DFT results

When the (100) surface plane of WPt$_{5}$ [Cmmm, no. 65] (film 7.8 angstroms in thickness) is calculated with r²SCAN+SOC, the density of states within about 0.2 eV of the Fermi energy is 0.807 states/eV per atom.
When MgIn$_{2}$P$_{2}$ [P6$_{3}$/mmc, no. 194] is calculated with MS0, the density of states within about 0.2 eV of the Fermi energy is 0.040 states/eV per atom.
When the (110) surface plane of ZrW$_{2}$MoN$_{2}$ [P4mm, no. 99] (film 6.4 angstroms in thickness) is calculated with PBEsol, the density of states within about 0.2 eV of the Fermi energy is 0.728 states/eV per atom.
When the (10-10) surface of AuCu2InSn4 [P-3m1] (11.3 Å film) is calculated with HSE06, the density of states within about 0.2 eV of the Fermi energy is 0.291 states/eV per atom.
When the (100) surface plane of Mg$_{3}$Y$_{2}$Co$_{2}$ [Cmmm, no. 65] (film 7.4 angstroms in thickness) is calculated with PBEsol, the density of states within about 0.2 eV of the Fermi energy is 1.026 states/eV per atom.
When a (110)-cut slab of Ti$_{3}$W$_{2}$Zn (thickness t ≈ 9 Å) is calculated with BEEF-vdW, the density of states within about 0.2 eV of the Fermi energy is 1.317 states/eV per atom.
When the (110) surface plane of V$_{4}$MoMn$_{5}$ [P4/mmm, no. 123] (film 8.1 angstroms in thickness) is calculated with HISS, the density of states within about 0.2 eV of the Fermi energy is 0.413 states/eV per atom.
We ran PBEsol on the (100) surface plane of Ni$_{5}$Zn$_{2}$As [I4/mmm, no. 139] (film 3.6 angstroms in thickness) and found that its density of states within about 0.2 eV of the Fermi energy is 1.087 states/eV per atom.
We ran vdW-DF-cx on the (11-20) surface of ScMoO2 [R-3m] (9.1 Å film) (remark: doubtful: a missing or small moment may come from starting with too little spin, or none) and found that its density of states within about 0.2 eV of the Fermi energy is 0.571 states/eV per atom.
We ran HSE06 on a (100)-cut slab of Ni$_{2}$AgSn (~9 Å thick ({0001} of the parent hexagonal lattice), outermost Sn replaced by Sb) and found that its density of states within about 0.2 eV of the Fermi energy is 0.401 states/eV per atom.
When the (001) surface plane of Zr$_{3}$CoGe$_{2}$ [Pnma, no. 62] (film 5.2 angstroms in thickness) is calculated with LDA, the density of states within about 0.2 eV of the Fermi energy is 0.843 states/eV per atom.
When the (10-10) surface of D019 Fe3Ge [P63/mmc] (4.4 Å film) is calculated with PBEsol, the density of states within about 0.2 eV of the Fermi energy is 1.065 states/eV per atom, the spin polarisation near the Fermi level is -41.91 % and the largest single-site spin moment (m$_{max}$) is 2.371 μ_B.
When the (101) surface of Zr4PtGa [P4/mcc] (8.4 Å film) is calculated with PBEsol, the density of states within about 0.2 eV of the Fermi energy is 1.077 states/eV per atom.
When the (100) surface plane of BaPd$_{2}$SnSb [P4/nmm, no. 129] (film 4.7 angstroms in thickness) is calculated with HSE06, the density of states within about 0.2 eV of the Fermi energy is 0.599 states/eV per atom.
When CaLa$_{2}$Zn [Immm, no. 71] is calculated with HSEsol+SOC, the density of states within about 0.2 eV of the Fermi energy is 0.709 states/eV per atom and the ⟨v$_{F}$⟩ is 4.108 10⁵ m/s.
We ran HSE06 on a (001)-cut slab of CdSn$_{4}$Se$_{5}$ (~15 Å slab cut parallel to the {100} planes of the cubic parent structure) and found that its density of states within about 0.2 eV of the Fermi energy is 0.088 states/eV per atom.